Calculated properties

- Nb4Cr4CN3 (space group No. 38): PBEsol density of states N(E) averaged over approximately EF ± 0.4 eV 0.419 states/eV per atom
- TaNbCo4 (space group No. 166), AFM, alternating (11-20) planes: LDA density of states N(E) averaged over approximately EF ± 0.4 eV 1.485 states/eV per atom, largest local magnetic moment (spin contribution) 0.003 μ_B